First-principles data

## PbGeO3 (R-3)
HSE06 hybrid DFT results
calculated least direct gap: 4.09 eV
calculated band gap with spin-orbit coupling: 3.72 eV
experimental value: PbGeO3 (phase not stated): optical gap = 3.94 eV (powder, nanostructure, flower-like microstructures of nanorods 100-300 nm wide, optical absorption edge)

## Cu2ZnSiTe2S2 (C2)
HSE06 hybrid DFT results
calculated least direct gap: 1.78 eV
calculated band gap with spin-orbit coupling: 1.67 eV

## MgCd3Te4 (Amm2)
HSE06 hybrid DFT results
calculated least direct gap: 1.90 eV
calculated band gap with spin-orbit coupling: 1.61 eV

## KCuTe (P63/mmc)
HSE06 hybrid DFT results
calculated least direct gap: 1.65 eV
calculated band gap with spin-orbit coupling: 1.47 eV

## high-temperature Ba3Y(BO3)3
HSE06 hybrid DFT results
calculated least direct gap: 6.50 eV

## RbAs3O8 (C2/c)
HSE06 hybrid DFT results
calculated least direct gap: 4.68 eV
density: 4.17 g/cm³
energy above competing phases: -35 meV/atom

## Co7Ge8WTe8 (P1)
HSE06 hybrid DFT results
calculated least direct gap: 0.15 eV

## BaSrLuBiO6 (P21)
HSE06 hybrid DFT results
calculated least direct gap: 3.67 eV
calculated band gap with spin-orbit coupling: 3.44 eV

## Cs4Mg3Cl10 (I4/mmm)
HSE06 hybrid DFT results
calculated least direct gap: 6.08 eV

## Zn2Si2AsP3 (C2)
HSE06 hybrid DFT results
calculated least direct gap: 1.90 eV
calculated band gap with spin-orbit coupling: 1.88 eV

## CsKGeS3 (C2/m)
HSE06 hybrid DFT results
calculated least direct gap: 3.45 eV
calculated band gap with spin-orbit coupling: 3.36 eV

## KSbO2 (C2/c)
HSE06 hybrid DFT results
calculated least direct gap: 2.93 eV
calculated band gap with spin-orbit coupling: 2.93 eV